DFT results

## Ca5Ni17Ge8 (space group Amm2)
r²SCAN results
remark: metallic, and in good metals electrons carry most of the heat
bulk modulus divided by modulus of rigidity: 2.28
longitudinal wave velocity: 5.36 km/s
transverse elastic wave velocity vt: 2.82 km/s
vm: 3.16 km/s
Debye temperature θD: 382 K
theoretical minimum κL: 1.0 W m-1 K-1

## PrNi2P2 (space group I4/mmm)
r²SCAN results
remark: metallic, and in good metals electrons carry most of the heat
bulk modulus divided by modulus of rigidity: 1.55
longitudinal wave velocity: 5.85 km/s
transverse elastic wave velocity vt: 3.44 km/s
vm: 3.82 km/s
Debye temperature θD: 461 K
theoretical minimum κL: 1.2 W m-1 K-1

## SrMgIn (space group P-62m)
r²SCAN results
remark: metallic, and in good metals electrons carry most of the heat
bulk modulus divided by modulus of rigidity: 2.20
longitudinal wave velocity: 3.62 km/s
transverse elastic wave velocity vt: 1.93 km/s
vm: 2.15 km/s
Debye temperature θD: 205 K
theoretical minimum κL: 0.42 W m-1 K-1

## Au2Pt3Ba8 (space group C2/m, No. 12)
r²SCAN results
remark: metallic, and in good metals electrons carry most of the heat
bulk modulus divided by modulus of rigidity: 2.86
longitudinal wave velocity: 2.28 km/s
transverse elastic wave velocity vt: 1.11 km/s
vm: 1.25 km/s
Debye temperature θD: 106 K
theoretical minimum κL: 0.20 W m-1 K-1

## Zn7Cu (space group P-6m2, No. 187)
r²SCAN results
remark: metallic, and in good metals electrons carry most of the heat
bulk modulus divided by modulus of rigidity: 1.76
longitudinal wave velocity: 4.83 km/s
transverse elastic wave velocity vt: 2.75 km/s
vm: 3.05 km/s
Debye temperature θD: 381 K
theoretical minimum κL: 1.0 W m-1 K-1

## Sc6MgRh5 (space group Immm)
r²SCAN results
remark: metallic, and in good metals electrons carry most of the heat
bulk modulus divided by modulus of rigidity: 2.50
longitudinal wave velocity: 5.46 km/s
transverse elastic wave velocity vt: 2.79 km/s
vm: 3.13 km/s
Debye temperature θD: 360 K
theoretical minimum κL: 0.92 W m-1 K-1

## La4Sb2PN2 (space group C2/m)
r2SCAN+rVV10 results
remark: metallic, and in good metals electrons carry most of the heat
bulk modulus divided by modulus of rigidity: 1.78
longitudinal wave velocity: 3.65 km/s
transverse elastic wave velocity vt: 2.07 km/s
vm: 2.30 km/s
Debye temperature θD: 222 K
theoretical minimum κL: 0.46 W m-1 K-1

## Bi2Mo3O16Te2 (space group C2/c, No. 15)
r²SCAN results
bulk modulus divided by modulus of rigidity: 1.49
longitudinal wave velocity: 3.92 km/s
transverse elastic wave velocity vt: 2.34 km/s
vm: 2.59 km/s
Debye temperature θD: 320 K
theoretical minimum κL: 0.83 W m-1 K-1

## BaSrPdO3 (space group C2/m)
r²SCAN results
bulk modulus divided by modulus of rigidity: 1.97
longitudinal wave velocity: 5.15 km/s
transverse elastic wave velocity vt: 2.83 km/s
vm: 3.16 km/s
Debye temperature θD: 371 K
theoretical minimum κL: 0.94 W m-1 K-1

## Ni2Pt3 (space group R-3m)
r²SCAN results
remark: metallic, and in good metals electrons carry most of the heat
bulk modulus divided by modulus of rigidity: 2.43
longitudinal wave velocity: 4.60 km/s
transverse elastic wave velocity vt: 2.37 km/s
vm: 2.66 km/s
Debye temperature θD: 330 K
theoretical minimum κL: 0.90 W m-1 K-1

## Zn2Ag2Sr3 (space group C2/m, No. 12)
r²SCAN results
remark: metallic, and in good metals electrons carry most of the heat
bulk modulus divided by modulus of rigidity: 2.74
longitudinal wave velocity: 3.11 km/s
transverse elastic wave velocity vt: 1.54 km/s
vm: 1.73 km/s
Debye temperature θD: 167 K
theoretical minimum κL: 0.36 W m-1 K-1

## Ba6RhPt (space group R-3)
r²SCAN results
bulk modulus divided by modulus of rigidity: 1.62
longitudinal wave velocity: 2.30 km/s
transverse elastic wave velocity vt: 1.34 km/s
vm: 1.49 km/s
Debye temperature θD: 122 K
theoretical minimum κL: 0.21 W m-1 K-1